DFT results

MgCu2GeS2Te2 in C2 was studied in DFT-r2SCAN, where its mean distance d_avg of the 4 nearest atoms from the Mg site equals 2.636 Å. Within DFT-HSE06, Cd3Mg2Se3TeS in Cm is found to have a mean distance d_avg of the 4 nearest atoms from the Mg site of 2.577 Å. ZnMgSeTe in Cc was studied in DFT-PBEsol, where its mean distance d_avg of the 4 nearest atoms from the Mg site equals 2.677 Å. Within DFT-r2SCAN, Mg4Cd3SSe6 in Cm is found to have a mean distance d_avg of the 4 nearest atoms from the Mg site of 2.559 Å. Within DFT-r2SCAN, Mg3Cd3TeS3Se2 in Cm is found to have a mean distance d_avg of the 4 nearest atoms from the Mg site of 2.575 Å. Within DFT-r2SCAN, Sn2Mg2P3Sb in C2 is found to have a mean distance d_avg of the 4 nearest atoms from the Mg site of 2.614 Å. Mg3Cd3Se2Te4 in Cm was studied in DFT-HSE06, where its mean distance d_avg of the 4 nearest atoms from the Mg site equals 2.751 Å. Within DFT-r2SCAN, Mg2Hg4SeTe5 in Cm is found to have a mean distance d_avg of the 4 nearest atoms from the Mg site of 2.764 Å. Within r2SCAN+rVV10, Hg2MgS2Se in C2 is found to have a mean distance d_avg of the 4 nearest atoms from the Mg site of 2.501 Å.